Simulation summary

When LiTaF₆ (R3̄) is calculated with DFT-r2SCAN, the single-axis rms displacement u_rms (Li, 298 K) is 0.139 Å, the single-axis rms displacement u_rms (Ta, 298 K) is 0.105 Å and the single-axis rms displacement u_rms (F, 298 K) is 0.145 Å.
When IrP₃O₉ (P1̄) is calculated with DFT-r2SCAN, the single-axis rms displacement u_rms (Ir, 298 K) is 0.071 Å, the single-axis rms displacement u_rms (P, 298 K) is 0.079 Å and the single-axis rms displacement u_rms (O, 298 K) is 0.103 Å.
When SrCaMgBi₂ (Cmc2₁) is calculated with r2SCAN+rVV10, the single-axis rms displacement u_rms (Sr, 298 K) is 0.128 Å, the single-axis rms displacement u_rms (Ca, 298 K) is 0.113 Å, the single-axis rms displacement u_rms (Mg, 298 K) is 0.118 Å and the single-axis rms displacement u_rms (Bi, 298 K) is 0.107 Å.
When KDyS₂ (R3̄m) is calculated with r2SCAN+rVV10, the single-axis rms displacement u_rms (K, 298 K) is 0.117 Å, the single-axis rms displacement u_rms (Dy, 298 K) is 0.084 Å and the single-axis rms displacement u_rms (S, 298 K) is 0.089 Å.